DFT results

hybrid DFT (HSE06) gives rhombohedral AsInSeZn [R3m] (+4.5% (0001) biaxial strain, out-of-plane dimension fixed) an average nearest-neighbor distance of 2.569 Å, a smallest first-neighbour distance of arsenic of 2.475 Å and a longest As bond length in the first coordination shell of 2.667 Å.

SevenNet-0 (machine-learned potential) predicts that tetragonal CrNa3O4 [I-42m] has a Voigt–Reuss–Hill shear modulus of 12.70 GPa, a Young's modulus (Voigt–Reuss–Hill average) of 34.15 GPa, a single-crystal elastic constant C11 of 51.84 GPa, a single-crystal elastic constant C12 of 28.88 GPa, a single-crystal elastic constant C13 of 31.88 GPa and a single-crystal elastic constant C33 of 41.35 GPa.